| formula | space group | method | quasiparticle band narrowing at the Fermi energy (G₀W₀ on top of r²SCAN) [%] | occupied bandwidth from G₀W₀ on top of r²SCAN [eV] | quasiparticle renormalization factor Z at EF from G₀W₀ on top of r²SCAN |
|---|---|---|---|---|---|
| Cs2RbBaBi4O12 | P4/mmm | G0W0@r2SCAN | -23 | 12.23 | 0.60 |
| cubic Bi2KO6Rb | Fm-3m | G0W0@r2SCAN | -2 | 12.85 | 0.52 |
| monoclinic Ge5Se6 | C2/m | G0W0@r2SCAN | 0.00 | 9.32 | 0.71 |
| InNb4O5F | P4/mmm | G0W0@r2SCAN | -2 | 8.85 | 0.64 |
| cubic LiS4Sn2 | Fd-3m | G0W0@r2SCAN | 0.00 | 0.94 | 0.64 |
| rhombohedral O2Zr3 | R-3c | G0W0@r2SCAN | 0.00 | 3.82 | 0.70 |
| cubic InMgS2 | Fd-3m | G0W0@r2SCAN | -1 | 1.72 | 0.67 |
| monoclinic CaNb4O8 | Cm | G0W0@r2SCAN | -4 | 1.06 | 0.61 |
| rhombohedral Cl3Ge | R-3c | G0W0@r2SCAN | -20 | 1.21 | 0.57 |